Computed values

| crystal | system | functional | remark | result |
|---|---|---|---|---|
| Σ5 (670)/(9-20)[001] asymmetric tilt grain boundary in fcc Ir | - | LAK + Landauer transport | the same calculation in r2SCAN missed its lab check | RA product 0.674 fΩ m²; 1 − T̄ for electrons incident from the (670) grain (T̄ = mean transmission probability) 57.2 %; 1 − T̄ for electrons incident from the (9-20) grain (T̄ = mean transmission probability) 57.6 %; area-normalised Landauer conductance, G/A 0.8513 ×10¹⁵ S/m² |
| hcp Ru(0001) / 14.3 O atoms per nm² / CsCl-type RuAl(110) junction | listed bottom to top, 15:8 surface-cell match, strain ≤ 2%, close-packed rows parallel | r2SCAN + Landauer transport | this method missed its lab check on sharp joins of pure metals; an idealized interface; may not be converged; it has moments that may be an artifact; a lower structure may exist | RA product 2.39 fΩ m²; mean electron reflectance for upward incidence from the lower Ru 80.4 %; average electron reflection probability on incidence from the upper RuAl 75.9 %; area-normalised Landauer conductance, G/A 0.3263 ×10¹⁵ S/m² |
| the (31-43) twin boundary in hcp Os | - | PBEsol + spin-orbit coupling + Landauer transport | the same calculation in r2SCAN missed its lab check | RA product 0.966 fΩ m²; mean electron reflection probability 54.8 %; area-normalised Landauer conductance, G/A 0.5672 ×10¹⁵ S/m² |
| junction of (110)-oriented bcc molybdenum and (111)-oriented fcc copper with 7.8 atoms of nitrogen per nm² between them | sequence from the lowest layer up, 11:14 near-coincidence of surface cells, strains within 1.7%, 4° rotation between one crystal's close-packed rows and the next's | PBEsol + Landauer transport | the same calculation in r2SCAN missed its lab check on sharp joins of pure metals; an idealized interface | RA product 1.04 fΩ m²; mean electron reflectance for upward incidence from the lower Mo 56.3 %; 1 − T̄ for electrons incident from the upper Cu (T̄ = mean transmission probability) 53.0 %; area-normalised Landauer conductance, G/A 0.5231 ×10¹⁵ S/m² |
| bcc Ta/fcc Cu heterointerface with Ta(110) ∥ Cu(111) as the contact planes | energetically best of 3 small realizations, bottom/top, coincidence cell of 10:14 surface cells, strained by ≤ 1.6%, close-packed directions 9° apart, ≈25% of atoms swapped at random between the two planes in contact | r2SCAN + Landauer transport | this method missed its lab check on sharp joins of pure metals; the mixing is imposed, and needn't be stable | RA product 1.08 fΩ m²; mean electron reflectance for upward incidence from the lower Ta 67.9 %; 1 − T̄ for electrons incident from the upper Cu (T̄ = mean transmission probability) 50.7 %; area-normalised Landauer conductance, G/A 0.5502 ×10¹⁵ S/m² |
| Σ9 (111)/(-1-15)[1-10] asymmetric tilt grain boundary in bcc Ta | - | LAK + Landauer transport | the same calculation in r2SCAN missed its lab check; may depend on the cell's size | RA product 1.24 fΩ m²; 1 − T̄ for electrons incident from the (111) grain (T̄ = mean transmission probability) 66.7 %; 1 − T̄ for electrons incident from the (-1-15) grain (T̄ = mean transmission probability) 67.7 %; area-normalised Landauer conductance, G/A 0.5424 ×10¹⁵ S/m² |
| Σ13 (0001) twist grain boundary in hcp Ru | - | r2SCAN + Landauer transport | this method missed its lab check | RA product 0.611 fΩ m²; mean electron reflection probability 50.8 %; area-normalised Landauer conductance, G/A 0.8306 ×10¹⁵ S/m² |
| D022 Al3Nb(112) / 7.3 Cl atoms per nm² / D022 Al3Nb(112) junction | bottom-up stacking order, aligned close-packed rows, the two electrodes twinned with respect to each other | PBEsol + Landauer transport | the same calculation in r2SCAN missed its lab check on sharp joins of pure metals; an idealized interface; sensitive to the cell, as the crystal has few channels | RA product 29.0 fΩ m²; mean electron reflection probability 75.8 %; area-normalised Landauer conductance, G/A 0.02615 ×10¹⁵ S/m² |
| stack of fcc iridium (111) topped by C49-phase ZrSi2 (001) | sequence from the lowest layer up, 17:4 near-coincidence of surface cells, strains within 1.6%, 11° rotation between one crystal's close-packed rows and the next's | PBEsol + spin-orbit coupling + Landauer transport | the same calculation in r2SCAN missed its lab check on sharp joins of pure metals; an idealized interface; may not be converged | RA product 3.50 fΩ m²; mean electron reflectance for upward incidence from the lower Ir 89.1 %; average electron reflection probability on incidence from the upper ZrSi2 48.0 %; area-normalised Landauer conductance, G/A 0.1960 ×10¹⁵ S/m² |
| the Σ29 (730)[001] symmetric tilt grain boundary in bcc W | - | LAK + Landauer transport | the same calculation in r2SCAN missed its lab check | RA product 2.07 fΩ m²; mean electron reflection probability 61.0 %; area-normalised Landauer conductance, G/A 0.2949 ×10¹⁵ S/m² |
| Σ21 (111) twist grain boundary in fcc Rh | - | PBEsol + Landauer transport | the same calculation in r2SCAN missed its lab check | RA product 0.285 fΩ m²; mean electron reflection probability 38.5 %; area-normalised Landauer conductance, G/A 1.353 ×10¹⁵ S/m² |
| (312) twin interface in C11b WSi2 | - | PBEsol + spin-orbit coupling + Landauer transport | the same calculation in r2SCAN missed its lab check on pure metals' clean boundaries; sensitive to the cell, as the crystal has few channels | RA product 7.03 fΩ m²; mean electron reflection probability 50.1 %; area-normalised Landauer conductance, G/A 0.07122 ×10¹⁵ S/m² |